Simulation summary

* Ir (Fm-3m), (210) surface, unreconstructed, vicinal to (110): RPBE on rescaled PBEsol geometries (remark: not checked against measurements) work function φ 4.84 eV; vs measured: Ir (fcc, Fm-3m): work function 5 eV (single crystal, (210) face, field emission)